Simulation summary

[PBEsol] α-cristobalite SiO2(101) surface with 4.9 single silanol groups per nm², band of the Si-O stretch of OH bonded to Si (mixed with the bend of OH bonded to Si; motion of the slab's own bonds; the lower in wavenumber of 2 such; 2 modes per cell) at the reacting site after the step Hf-O-H* + HfCl4 → Hf-O-HfCl3* + HCl (earlier: HfCl4 binds at O-H and loses Cl as HCl, then H2O replaces the grafted group's Cl with OH, releasing HCl (three times)), computational cell 1.6 nm² in area (remark: not checked against measurements; the product may have lower forms; rough, from few k-points): infrared intensity (per cell, summed over both in-plane directions) = 250 km/mol